First-principles data

rev-vdW-DF2 predicts that CH3CH2CH adsorbed on the N/Ti-terminated TiN(100) surface has a shortest C-N distance (adsorbate C, surface N) of 1.46 Å, a shortest C-Ti distance (adsorbate C, surface Ti) of 2.18 Å, a longest carbon-hydrogen bond length in the adsorbate of 1.13 Å and a longest carbon-carbon bond length in the adsorbate of 1.53 Å.